DFT results

When SnSiF6 (space group P3) is calculated with DFT (r2SCAN), the ΔE_f is -3.02 eV/atom.

When KC2N2 (space group Immm) is calculated with HSE06+D3, the ΔE_f is -0.27 eV/atom.

When CuGaSi2As4 (space group I-4) is calculated with r2SCAN+rVV10 (remark: without LO-TO splitting), the maximum zone-center phonon frequency (no LO-TO splitting) is 401 cm^-1.

We ran r2SCAN+D4 on W2MoTe2Se4 (space group Amm2) and found that its closest approach in energy of the top valence band to the next lower band around the VBM is 0.45 eV, its smallest principal effective mass of holes is 0.57 mₑ, its hole effective mass in the heaviest direction is 6.22 mₑ, its splitting between the top two valence bands at the VBM is 1.04 eV and its max(⟨m_e*⟩, ⟨m_h*⟩) is 1.23 mₑ.

We ran HSE06 with spin-orbit coupling on Lu2PtI2 (space group R-3m) and found that its E_g (HSE06+SOC) is 0.00 eV and its E_inv (HSE06, negative for inverted bands) is 2.58 eV.

When TiRuB (space group P-62m) is calculated with DFT (r2SCAN), the ΔE_f is -0.82 eV/atom.

When SrSiF6 (space group R-3m) is calculated with hybrid DFT (HSE06), the computed minimum direct energy gap is 10.20 eV.

We ran DFT (r2SCAN) on LaNbO4 (space group P21) and found that its magnetic moment is 0.00 μB per atom.

When Sr3Rh(CN)3 (space group P63/m) is calculated with DFT (r2SCAN), the mean atomic volume is 18.5 Å3/atom.

When Y2O2Se (space group P-3m1) is calculated with HSE06+D3, the computed bandgap energy is 3.19 eV.

When LiLaGeS4 (space group P21) is calculated with DFT (r2SCAN), the ΔE_f is -1.43 eV/atom.

We ran linear response in PBEsol on Na2AuPb (space group F-43m) and found that its electron-phonon coupling constant λ is 0.47.